Compound, Symmetry, Case, Functional, Remark, Result
MgIrZn(110), I4mm, 4.4 Å thick film, DFT (PBEsol), -, DOS within ~0.2 eV of EF 0.708 states/eV per atom
V3SiC(110), Cmcm, 8.6 Å thick film, DFT (PBEsol), -, DOS within ~0.2 eV of EF 0.776 states/eV per atom
CaScZnGa(110), F-43m, 9.7 Å thick film, DFT (PBEsol), -, DOS within ~0.2 eV of EF 0.761 states/eV per atom
Ag4SnSe5, -, "(001) film, about 8 Å thick, with Zr for the outermost Sn", DFT-LDA, doubtful, DOS within ~0.2 eV of EF 0.568 states/eV per atom
WMo2Cr(110), P4/mmm, 6.5 Å thick film, HSE06 hybrid DFT, -, DOS within ~0.2 eV of EF 0.622 states/eV per atom
Au3In, -, "slab cut parallel to the (001) plane, around 10 angstroms thick, outermost indium swapped out for aluminum", HSE06 hybrid DFT, doubtful, DOS within ~0.2 eV of EF 0.279 states/eV per atom
Hf2Ga2Al(100), Fdd2, 7.0 Å thick film, DFT (PBEsol), -, DOS within ~0.2 eV of EF 0.709 states/eV per atom
Y2Pt2In3(001), C2/m, 13.6 Å thick film, r2SCAN meta-GGA, -, DOS within ~0.2 eV of EF 0.542 states/eV per atom
TiPt, -, "slab cut parallel to the (110) plane, around 8 angstroms thick, outermost platinum swapped out for palladium", r2SCAN meta-GGA, -, DOS within ~0.2 eV of EF 0.822 states/eV per atom
Hf4ZrC2N3, C2/m, "(100) surface, 9.3 Å film", DFT (PBEsol), -, DOS within ~0.2 eV of EF 0.362 states/eV per atom
Ti6Al2O, -, "(0001) film, about 9 Å thick (on the ordered crystal's own axes), with Hf for the outermost Ti", DFT-LDA, -, DOS within ~0.2 eV of EF 1.117 states/eV per atom
MnRh2Al(110), Fm-3m, 8.4 Å thick film, optB86b-vdW, -, DOS within ~0.2 eV of EF 0.888 states/eV per atom; spin polarisation of the electronic states near the Fermi level 43.90 %; largest on-site spin moment 3.760 Bohr magnetons